DFT results

With MACE-MPA-0 (machine-learned potential), we obtain for a Mo atom occupying a Ta lattice site in Co6NbTa in No. 225 (1 in 4) an energy of substitution of 0.84 eV.
Calculations on SnGe2Si3C6 in P-62m with r²SCAN+rVV10 yield a bulk elastic modulus of 87 GPa.